DFT results

[PBEsol+DMFT] Cs2Co3S4 (C2/m): maximum dynamically screened moment of a d shell in the paramagnetic state = 2.807 Bohr magnetons, largest instantaneous d-shell magnetic moment = 2.845 Bohr magnetons
[DFT (PBEsol)] Mg4AgIn5 (P4/mmm), neutral vacancy on the Mg sublattice (V_Mg) (site 1 of 2), 40-atom cell, from the pure elements: formation energy E_f = 0.65 eV
[DFT (PBEsol)] WMo3S2Te6 (Cm), neutral vacancy on the Te sublattice (V_Te) (site 3 of 6), 24-atom cell, from the pure elements (remark: doubtful: it includes the strain energy of another functional's geometry): formation energy E_f = 2.90 eV
[DFT (PBEsol)] V12AuGa3 (Pmmm), neutral vacancy on the vanadium sublattice (v_V) (site 3 of 5), 32-atom cell, from the pure elements: formation energy E_f = 2.04 eV